Calculated properties

Calculations on GdCd3 (P6_3/mmc) with r2SCAN yield an average DOS within approximately ±0.4 eV of the Fermi level of 0.524 states/eV per atom, a spin polarization near E_F of -8.86 % and a highest spin moment of any atom of 7.278 Bohr magnetons. With r2SCAN, we obtain for VW3Pd2 (P4mm) an average DOS within approximately ±0.4 eV of the Fermi level of 0.821 states/eV per atom, a Voigt–Reuss–Hill shear modulus of 42.33 GPa, a Hill Young's modulus E_H of 120.3 GPa, an excess enthalpy over a mechanical mixture of P4/nmm V2Pd and P4/nmm W2Pd of 22.21 meV/atom, a Voigt-Reuss-Hill Poisson ratio ν_VRH of 0.422 and a longitudinal sound velocity v_l (polycrystalline) of 4.569 km s⁻¹. Calculations on Pb substituting for Ta in TaSi2 (P3212) (1 in 9) with SCAN yield an average DOS within approximately ±0.4 eV of the Fermi level of 0.301 states/eV per atom. Calculations on W substituting for V in Hf2Nb2VC5 (R3m) (1 in 4) with r2SCAN yield an average DOS within approximately ±0.4 eV of the Fermi level of 0.292 states/eV per atom. Calculations on substitutional N on the O site (N_O) (site 3 of 3) in Ba6O5F (C2/m) (1-in-15 replacement) with PBEsol yield an average DOS within approximately ±0.4 eV of the Fermi level of 0.150 states/eV per atom. With LDA, we obtain for a neutral Zr self-interstitial (Zr_i) in HfZr2O (Pnna) (calculated in a cell of 32 atoms) an average DOS within approximately ±0.4 eV of the Fermi level of 0.645 states/eV per atom. Calculations on Se substituting for O (3-fold site) in CaCuO2 (Cmcm) (1 in 16) with HSE06 yield an average DOS within approximately ±0.4 eV of the Fermi level of 0.032 states/eV per atom. Calculations on Nb2WS5Se (Cm) with r2SCAN yield an average DOS within approximately ±0.4 eV of the Fermi level of 0.574 states/eV per atom. Calculations on Sc3Pd4Ag (R-3m) with GAM yield an average DOS within approximately ±0.4 eV of the Fermi level of 0.670 states/eV per atom. With SG4, we obtain for Mg10Ag12CdPb (C2/m) an average DOS within approximately ±0.4 eV of the Fermi level of 0.286 states/eV per atom. With PBEsol, we obtain for a neutral vacant Cr site (Va_Cr) in KCr4O8 (I4/m) (calculated in a cell of 26 atoms) an average DOS within approximately ±0.4 eV of the Fermi level of 0.340 states/eV per atom, a spin polarization near E_F of 95.78 %, a total magnetization of the cell of 12 Bohr magnetons and a highest spin moment of any atom of 1.737 Bohr magnetons. With r2SCAN, we obtain for a neutral Ba interstitial in Ba8Rh3Ag (R-3m) (24-atom cell) an average DOS within approximately ±0.4 eV of the Fermi level of 0.683 states/eV per atom.